## Ba6Pd2I3Cl (C2/m, #12)
r2SCAN+rVV10 results
barium 5p occupation number per atom: 6.0
occupied Ba 5p band center relative to the Fermi level: -14.68 eV
palladium 4d occupation number per atom: 9.7
occupied Pd 4d band center relative to the Fermi level: -3.07 eV
iodine 5p occupation number per atom: 5.7
occupied I 5p band center relative to the Fermi level: -5.15 eV

## ZrFe4Ge2 (Pnnm, #58)
r2SCAN meta-GGA results
density of states at the Fermi level: 0.43 per eV per atom

## LiLaBe2H8 (P-3)
HSE06 hybrid DFT results
theoretical E_gap: 4.27 eV

## CrPaO4 (Pbcn, #60)
r2SCAN+U shifted to the HSE06 gap results
refractive index extrapolated to infinite wavelength: 2.14
high-frequency dielectric constant: 4.60
n at 589 nm: 2.20
zero-frequency electronic birefringence Δn(0): 0.066
birefringence Δn at 589 nm: 0.071
constringence: 30

## SrCaPt2Sn4 (Amm2, #38)
r2SCAN meta-GGA results
magnitude of CQ(Ca): 1.98 MHz
highest nuclear quadrupole resonance frequency of calcium: 0.397 MHz

## YSc2ZrN4 (P2/m, #10)
r2SCAN meta-GGA results
volume per atom: 12.3 A^3/atom

## CoRhPt (C2/m, #12)
r2SCAN meta-GGA results
magnetization: 0.98 T
spin polarization at the Fermi level: -43 %

## CsZn2(BO3)F2 (R32, #155)
r2SCAN meta-GGA results
mean atoms-in-molecules (AIM) basin volume for Cs: 38.7 Å3
mean atoms-in-molecules (AIM) basin volume for Zn: 11.2 Å3
mean atoms-in-molecules (AIM) basin volume for B: 1.7 Å3
mean atoms-in-molecules (AIM) basin volume for O: 16.8 Å3
mean atoms-in-molecules (AIM) basin volume for F: 19.0 Å3